Formula; Space group; Theory; ΔHf [eV per atom]
lanthanum nickel oxide La3NiO4; P-3m1, No. 164; r2SCAN; -3.10
GdCd4O(BO3)3; Cm, No. 8; r2SCAN; -2.23